DFT results

- Ir in place of one Si atom 0.6 Å below the Si-terminated C54-TiSi2(111) surface, axes a < b < c, Ir relaxes off the site: rev-vdW-DF2 (remark: the clean surface is partly reconstructed; metastable, as a structure with a displaced host atom lies lower) height of Ir relative to the top atomic plane of the clean surface -1.67 angstrom, shift of Ir from its lattice site 1.07 angstrom, d_min(Ir–Si) 2.29 angstrom, d_min(Ir–Ti) 2.57 angstrom, q_Bader(Ir) -2.14 e, maximum relaxation distance of any host atom 0.36 angstrom